LAK on r²SCAN geometries run on amorphous Ga2O3, Ga atom (bonded to 4 O; 3.91 Å from the defect) at interstitial H (charge +1; as a hydroxyl; nearest metals Ga at 2.4 Å, Ga at 2.5 Å, Ga at 2.6 Å, Ga at 2.6 Å and Ga at 2.7 Å) (remark: such values missed their lab check; a learned potential made the glass) finished: ⁷¹Ga quadrupolar coupling constant C_Q = -5.2 MHz